Computed values

DFT (r2SCAN) run on a-InGaZnO₄, Ga atom (bonded to 5 O; 3.85 Å from the defect) at an O vacancy holding two H (charge +2; as one H on metal and a hydroxyl; the missing O was bonded to 2 In, 1 Ga and 1 Zn; nearest metals Ga at 2.0 Å, In at 2.2 Å, Zn at 2.5 Å, In at 2.5 Å and Zn at 3.2 Å) (remark: not checked against measurements; a learned potential made the glass; without the cell's charged background, about 0.2 eV higher per unit of positive charge; with the core hole its sign may differ) finished: initial-state contribution to the Ga 1s binding energy shift from the average over Ga atoms in the defect-free film = 0.05 eV, change in the atom's initial-state Ga 1s binding energy on introducing the defect = 0.02 eV